revPBE predicts that FeMoPPb [#6] (remark: doubtful: it includes the strain energy of another functional's geometry) has an energy of formation of 0.07 eV per atom.